compound; symmetry; theory; remark; electron effective mass in the heaviest direction [m_0]
K2SrTa2O7; I4/mmm; r2SCAN meta-GGA; or more; 50